[r2SCAN + Landauer transport] Σ35 (513)[11-2] symmetric tilt grain boundary in fcc Ir (remark: this method missed its lab check): area-specific resistance = 0.514 fΩ m², average reflection probability R = 51.1 %, conductance per area from the Landauer formula = 0.9944 ×10¹⁵ S/m²
[LAK + Landauer transport] Σ29 (423)[11-2] symmetric tilt grain boundary in L12 Al3Sc (remark: the same calculation in r2SCAN missed its lab check on pure metals' clean boundaries): area-specific resistance = 2.00 fΩ m², average reflection probability R = 52.7 %, conductance per area from the Landauer formula = 0.2640 ×10¹⁵ S/m²
[LAK + Landauer transport] interface between Al- and Al2-terminated θ-CuAl2(110) slabs with 3.3 interfacial O atoms per nm², bottom layer named first, in-plane close-packed directions parallel (remark: the same calculation in r2SCAN missed its lab check on sharp joins of pure metals; an idealized interface): area-specific resistance = 0.505 fΩ m², average reflection probability R = 30.8 %, conductance per area from the Landauer formula = 0.6094 ×10¹⁵ S/m²
[r2SCAN + Landauer transport] fcc Al(111) / Al-terminated θ-CuAl2(110) junction, stack given from the bottom up, 3/1 in-plane cell matching, maximum strain 1%, parallel close-packed rows (remark: this method missed its lab check on sharp joins of pure metals; an idealized interface): area-specific resistance = 0.650 fΩ m², average reflection probability R for electrons incident from the lower Al side = 54.7 %, mean electron reflection probability for incidence from the upper CuAl2 = 28.5 %, conductance per area from the Landauer formula = 0.6393 ×10¹⁵ S/m²
[LAK + Landauer transport] the (32-54) twin boundary in hcp Ru (remark: the same calculation in r2SCAN missed its lab check): area-specific resistance = 0.634 fΩ m², average reflection probability R = 51.0 %, conductance per area from the Landauer formula = 0.8050 ×10¹⁵ S/m²
[PBEsol + Landauer transport] Σ53 (950)[001] symmetric tilt grain boundary in bcc Ta (remark: the same calculation in r2SCAN missed its lab check; may depend on the cell's size): area-specific resistance = 0.644 fΩ m², average reflection probability R = 53.5 %, conductance per area from the Landauer formula = 0.8306 ×10¹⁵ S/m²
[r2SCAN + Landauer transport] MnP-type NiSi(010) / 7 atomic planes of N-terminated rock-salt TiN(111) / bcc Mo(110) junction, bottom-up, matched 5:19:20 in-plane cells, ≤ 3% lattice strain, aligned close-packed directions (remark: this method missed its lab check on sharp joins of pure metals; an idealized interface; a lower structure may exist): area-specific resistance = 4.73 fΩ m², avg. electron reflectance as seen from the bottom NiSi side = 70.8 %, mean probability of electron backscattering into the upper Mo for incidence from that side = 85.4 %, conductance per area from the Landauer formula = 0.1652 ×10¹⁵ S/m²
[LAK + Landauer transport] Σ77 (8-23)[11-2] symmetric tilt grain boundary in CsCl-type RhAl (remark: the same calculation in r2SCAN missed its lab check on pure metals' clean boundaries): area-specific resistance = 3.05 fΩ m², average reflection probability R = 56.6 %, conductance per area from the Landauer formula = 0.1855 ×10¹⁵ S/m²
[LAK + Landauer transport] the Σ99 (557)[1-10] symmetric tilt grain boundary in fcc Rh (remark: the same calculation in r2SCAN missed its lab check): area-specific resistance = 0.320 fΩ m², average reflection probability R = 42.0 %, conductance per area from the Landauer formula = 1.311 ×10¹⁵ S/m²
[r2SCAN + Landauer transport] the Σ27 (552)[1-10] symmetric tilt grain boundary in CsCl-type NiAl (remark: this method missed its lab check on pure metals' clean boundaries): area-specific resistance = 1.01 fΩ m², average reflection probability R = 51.6 %, conductance per area from the Landauer formula = 0.5096 ×10¹⁵ S/m²
[PBEsol + Landauer transport] Ru/a-TaN/Ru junction with an approximately 10 Å film of melt-quenched TaN between hcp Ru(0001) slabs, ground state among 3 small samples only, first-named layer at the bottom, close-packed rows parallel across the stack (remark: the same calculation in r2SCAN missed its lab check on sharp joins of pure metals; a learned potential made the glass): area-specific resistance = 4.38 fΩ m², average reflection probability R = 88.1 %, conductance per area from the Landauer formula = 0.2008 ×10¹⁵ S/m²
[LAK + Landauer transport] Σ19 (331)[1-10] symmetric tilt grain boundary in fcc Au (remark: the same calculation in r2SCAN missed its lab check): area-specific resistance = 0.288 fΩ m², average reflection probability R = 20.4 %, conductance per area from the Landauer formula = 0.7089 ×10¹⁵ S/m²
[r2SCAN + Landauer transport] Mo2N (fcc metal with ordered N in half of its octahedral holes)(001) / bcc Mo(110) junction, stack given from the bottom upwards, 3:8 matched surface cells, coherency strain up to 2.4%, azimuthal misorientation 8° between successive crystals' close-packed rows (remark: this method missed its lab check on sharp joins of pure metals; an idealized interface; may not be converged; it has moments that may be an artifact): area-specific resistance = 1.70 fΩ m², avg. electron reflectance as seen from the bottom Mo2N side = 54.9 %, mean probability of electron backscattering into the upper Mo for incidence from that side = 68.9 %, conductance per area from the Landauer formula = 0.3651 ×10¹⁵ S/m²
[LAK + Landauer transport] Rh/TiC/Rh sandwich with fcc (111) metal and a 4-plane B1 TiC(001) interlayer, films in order from the bottom, supercell of 15/10/15 surface cells, strained ≤ 1.4% to match, close-packed rows of each film at 4° then 4° to those of the film below, lower and upper leads as twin variants (remark: the same calculation in r2SCAN missed its lab check on sharp joins of pure metals; an idealized interface): area-specific resistance = 3.33 fΩ m², average reflection probability R = 88.2 %, conductance per area from the Landauer formula = 0.2650 ×10¹⁵ S/m²
[PBEsol + Landauer transport] bcc Mo(110) / 4 atomic planes of bcc Ta(110) / hcp Ru(0001) junction, stacking sequence from the bottom, 5:5:6 surface-cell match, coherency strain at most 2.6%, relative azimuthal rotation of close-packed rows between neighbours 0° then 19° (remark: the same calculation in r2SCAN missed its lab check on sharp joins of pure metals; an idealized interface): area-specific resistance = 1.70 fΩ m², average reflection probability R for electrons incident from the lower Mo side = 64.2 %, mean probability of electron backscattering into the upper Ru for incidence from that side = 75.8 %, conductance per area from the Landauer formula = 0.4118 ×10¹⁵ S/m²
[PBEsol + Landauer transport] CsCl-type RuAl(110) / about 10 Å of melt-quenched Ta3SiN2 / CsCl-type RuAl(110) junction, ground state among 3 small samples only, first-named layer at the bottom, close-packed rows parallel across the stack (remark: the same calculation in r2SCAN missed its lab check on sharp joins of pure metals; a learned potential made the glass): area-specific resistance = 3.95 fΩ m², average reflection probability R = 84.4 %, conductance per area from the Landauer formula = 0.2135 ×10¹⁵ S/m²
[LAK + Landauer transport] asymmetric 48.6° grain boundary (2 -5 0)/(-14 -1 8) (Σ87) in fcc Cu (remark: the same calculation in r2SCAN missed its lab check): area-specific resistance = 0.219 fΩ m², mean electron reflectivity seen from the (2 -5 0) grain = 19.7 %, mean electron reflectivity seen from the (-14 -1 8) grain = 20.5 %, conductance per area from the Landauer formula = 0.9189 ×10¹⁵ S/m²
[LAK + Landauer transport] asymmetric 46.4° grain boundary (12 -11 5)/(16 -3 -5) (Σ29) in CsCl-type RuAl (remark: the same calculation in r2SCAN missed its lab check on pure metals' clean boundaries): area-specific resistance = 1.33 fΩ m², mean electron reflectivity seen from the (12 -11 5) grain = 65.0 %, mean electron reflectivity seen from the (16 -3 -5) grain = 63.3 %, conductance per area from the Landauer formula = 0.4808 ×10¹⁵ S/m²
[LAK + Landauer transport] Σ9 (110)/(-7-78)[1-10] asymmetric tilt grain boundary in bcc Mo (remark: the same calculation in r2SCAN missed its lab check): area-specific resistance = 1.10 fΩ m², mean electron reflectivity seen from the (110) grain = 54.6 %, mean electron reflectivity seen from the (-7-78) grain = 56.4 %, conductance per area from the Landauer formula = 0.5062 ×10¹⁵ S/m²
[LAK + Landauer transport] (11-26)[1-100] symmetrical tilt boundary in hexagonal close-packed osmium (remark: the same calculation in r2SCAN missed its lab check): area-specific resistance = 0.804 fΩ m², average reflection probability R = 53.9 %, conductance per area from the Landauer formula = 0.6709 ×10¹⁵ S/m²
[PBEsol with spin–orbit coupling + Landauer transport] bcc W(110) / 6 atomic planes of Ta-terminated anti-CdI2-type Ta2N(0001) / bcc W(110) junction, bottom-up, matched 9:8:9 in-plane cells, ≤ 2.1% lattice strain, aligned close-packed directions (remark: the same calculation in r2SCAN missed its lab check on sharp joins of pure metals; an idealized interface): area-specific resistance = 2.92 fΩ m², average reflection probability R = 68.6 %, conductance per area from the Landauer formula = 0.2348 ×10¹⁵ S/m²
[LAK + Landauer transport] symmetric tilt grain boundary (102)[010] of C11b-type MoSi2 (remark: the same calculation in r2SCAN missed its lab check on pure metals' clean boundaries; a lower structure may exist; sensitive to the cell, as the crystal has few channels): area-specific resistance = 14.9 fΩ m², average reflection probability R = 64.2 %, conductance per area from the Landauer formula = 0.04296 ×10¹⁵ S/m²
[PBEsol + Landauer transport] the asymmetric 52.2° grain boundary (3 -4 0)/(2 -11 10) (Σ75) in fluorite CoSi2 (remark: the same calculation in r2SCAN missed its lab check on pure metals' clean boundaries; a form of nearly equal energy has another resistance; may not be converged): area-specific resistance = 2.19 fΩ m², mean electron reflectivity seen from the (3 -4 0) grain = 63.8 %, mean electron reflectivity seen from the (2 -11 10) grain = 64.0 %, conductance per area from the Landauer formula = 0.2916 ×10¹⁵ S/m²
[r2SCAN + Landauer transport] fcc-Cu(111)/C11b-WSi2(110) interface, stack given from the bottom up, 3/1 in-plane cell matching, maximum strain 1.9%, parallel close-packed rows (remark: this method missed its lab check on sharp joins of pure metals; an idealized interface; sensitive to the cell, as the crystal has few channels): area-specific resistance = 11.6 fΩ m², average reflection probability R for electrons incident from the lower Cu side = 94.3 %, mean electron reflection probability for incidence from the upper WSi2 = 52.6 %, conductance per area from the Landauer formula = 0.06316 ×10¹⁵ S/m²